First-principles data

[PBEsol ΔSCF on r2SCAN geometries] monoclinic gallium oxide, Be replacing Ga neighboring Ge replacing Ga, charge 0, on the Ga site with 4 O at 1.84 to 1.87 Å, atom: Be with 4 O at 1.64 to 1.78 Å, part of the defect (remark: such values missed their lab check, which had only other elements): Be 1s core-level binding energy shift relative to substitutional Be on the Ga site in charge state -1 = 0.55 eV